ordered In0.25Ga0.75Te0.25Se0.75 (space group P3m1), P = 3 GPa
functional: HSE06+D3(BJ)
calculated energy gap: 0.45 eV